- alpha-cristobalite SiO2 (101) surface carrying 4.9 × 10¹⁴ single silanols/cm², band of the Si-O stretch of OH bonded to Si (mixed with the bend of OH bonded to Si; motion of the slab's own bonds; the lower in wavenumber of 2 such; one mode per cell) at the reacting site before the step O-MoOCl3* + H2S → O-MoOCl2(SH)* + HCl (earlier: MoOCl4 binds at O-H and loses Cl as HCl), simulation cell of 1.6 nm²: rev-vdW-DF2 mean length of the stretching bonds 1.645 Å